First-principles data

hexagonal GeTe (10-10) surface (P63/mmc), 11.0 Å film / PBEsol (remark: doubtful) / density of states within about 0.2 eV of the Fermi level: 0.252 states/eV per atom
orthorhombic TaW (010) surface (Cmmm), 11.5 Å film / PBE / density of states within about 0.2 eV of the Fermi level: 0.809 states/eV per atom
monoclinic Ru2CuAl6 (100) surface (C2/m), 4.2 Å film / WC / density of states within about 0.2 eV of the Fermi level: 0.482 states/eV per atom
hexagonal BaGe3 (10-11) surface (P63/mmc), 11.5 Å film / PBE / density of states within about 0.2 eV of the Fermi level: 0.240 states/eV per atom
orthorhombic ordered WSi1.5Ge0.5 (010) surface (Amm2), 6.9 Å film / r2SCAN (remark: doubtful) / density of states within about 0.2 eV of the Fermi level: 0.583 states/eV per atom
hexagonal Pt2Si / PBEsol / density of states within about 0.2 eV of the Fermi level: 0.202 states/eV per atom
WC-type MoN (11-20) surface, 7.1 Å film / LDA / density of states within about 0.2 eV of the Fermi level: 0.710 states/eV per atom
hexagonal TaSe2 (P63/mmc) / LDA / density of states within about 0.2 eV of the Fermi level: 0.837 states/eV per atom
tetragonal WTiO4 (I-4m2) / LDA / density of states within about 0.2 eV of the Fermi level: 0.290 states/eV per atom
PdSe2 (Pa-3), (001) surface, 9.3 Å film / PBE (remark: doubtful) / density of states within about 0.2 eV of the Fermi level: 0.461 states/eV per atom
tetragonal Zr2Fe (101) surface, 4.2 Å film / BLYP / density of states within about 0.2 eV of the Fermi level: 1.310 states/eV per atom
hexagonal Hg3Li (0001) surface (P63/mmc), 4.8 Å film / PBE (remark: doubtful) / density of states within about 0.2 eV of the Fermi level: 0.604 states/eV per atom
TaNb2HfC3 (R3m), (11-20) surface, 7.9 Å film / PBE / density of states within about 0.2 eV of the Fermi level: 0.592 states/eV per atom
tetragonal Fe2B (101) surface (I4/mcm), 4.8 Å film / PBEsol / density of states within about 0.2 eV of the Fermi level: 0.820 states/eV per atom / spin polarisation near the Fermi level: -45.92 % / largest spin moment on one atom: 2.265 μB
Al / WC / density of states within about 0.2 eV of the Fermi level: 0.407 states/eV per atom / mean Fermi velocity: 14.46 10⁵ m/s
FeCo3, (001)-cut slab, about 8 Å thick ({111} on the underlying cubic axes), with Mn for the outermost Fe / vdW-DF-cx / density of states within about 0.2 eV of the Fermi level: 1.362 states/eV per atom / spin polarisation near the Fermi level: -22.58 % / largest spin moment on one atom: 2.880 μB
rhombohedral MnTiSe3 (R3m) / LDA (remark: not the ground state) / density of states within about 0.2 eV of the Fermi level: 0.623 states/eV per atom / spin polarisation near the Fermi level: 48.08 % / largest spin moment on one atom: 4.254 μB
tetragonal LaPd2Ge2 (I4/mmm) / WC / density of states within about 0.2 eV of the Fermi level: 0.576 states/eV per atom
rhombohedral Mg (0001) surface (R-3m), 20.8 Å film / PBEsol / density of states within about 0.2 eV of the Fermi level: 0.423 states/eV per atom
monoclinic ZrSnSe4 (C2/m), ultrathin sheet, 2 layers / LDA / density of states within about 0.2 eV of the Fermi level: 0.253 states/eV per atom
Ag2Cu2Al (R3m), (11-20) surface, 7.0 Å film / r2SCAN (remark: doubtful) / density of states within about 0.2 eV of the Fermi level: 0.226 states/eV per atom
monoclinic ordered TiSi0.5Ge1.5 (100) surface (C2), 4.3 Å film / PBE / density of states within about 0.2 eV of the Fermi level: 0.803 states/eV per atom
monoclinic Be3Cu (001) surface (C2/m), 6.4 Å film / LDA / density of states within about 0.2 eV of the Fermi level: 0.147 states/eV per atom
orthorhombic BaFe2S3 (110) surface (Cmcm), 6.6 Å film / PBEsol (remark: doubtful) / density of states within about 0.2 eV of the Fermi level: 0.761 states/eV per atom
trigonal HfWN2 (10-10) surface (P-3m1), 7.6 Å film / PBEsol / density of states within about 0.2 eV of the Fermi level: 0.286 states/eV per atom
δ′-NbN (P63/mmc) / rev-vdW-DF2 / density of states within about 0.2 eV of the Fermi level: 0.198 states/eV per atom / mean Fermi velocity: 4.693 10⁵ m/s
InGaBi2 (P42/nmc), (001) surface, 14.8 Å film / PW91 (remark: doubtful) / density of states within about 0.2 eV of the Fermi level: 0.356 states/eV per atom
orthorhombic TaWO4 (010) surface (Cmmm), 10.7 Å film / PBE (remark: doubtful) / density of states within about 0.2 eV of the Fermi level: 0.444 states/eV per atom
ZrSSe (R3m) / LDA / density of states within about 0.2 eV of the Fermi level: 0.189 states/eV per atom / mean Fermi velocity: 1.839 10⁵ m/s
rhombohedral HfTaSi2 (11-20) surface (R-3m), 3.7 Å film / PBEsol / density of states within about 0.2 eV of the Fermi level: 0.529 states/eV per atom
rock-salt NiO / optB86b-vdW (remark: doubtful) / density of states within about 0.2 eV of the Fermi level: 0.880 states/eV per atom / mean Fermi velocity: 4.269 10⁵ m/s
Ir (001) surface, 9.6 Å film / vdW-DF-C09 / density of states within about 0.2 eV of the Fermi level: 1.017 states/eV per atom